Computed values

gas-phase dissociative ionization e⁻ + BCl2(OiPr) → BCl(OiPr) + Cl⁺ + 2 e⁻ by PBE0-D3(BJ)//ωB97X-D3(BJ) (remark: not checked against measurements) → reaction threshold energy from thermochemistry at 0 K 18.04 eV
gas-phase dissociative electron attachment e⁻ + As(NMe2)2 → As(NMe2)⁻ + NMe2 by B2GP-PLYP-D3(BJ)//ωB97X-D3(BJ) (remark: not checked against measurements) → reaction threshold energy from thermochemistry at 0 K 1.57 eV